Computed values

## Ga4InAsSb4 [R3m], +1% (0001) biaxial strain
GGA-PBEsol results
calculated energy gap: 0.00 eV